r2SCAN run on bcc Mo Σ33 (33.6°) asymmetric grain boundary (-2 -13 5)/(-3 -3 2) with an O interstitial, stability rank 8 (of 90 sites, from the most stable down) by ML interatomic potential, 0.72 solute atoms per nm² of area finished: shortest O-Mo distance = 2.03 Å, Bader charge of the O solute = -1.25 e, Voronoi volume of the O solute = 11.5 Å³